Calculated properties

- Mo3NiB3 [Cmcm], Cl_B (next to 2 B), 1 in every 18 substituted: LDA mean density of states in a window of roughly ±0.4 eV centred on EF 0.459 states/eV per atom
- Sc2AgGa2 [P4/mbm], (100) slab, 10.1 Å thick film: vdW-DF3-opt2 workfunction 3.86 eV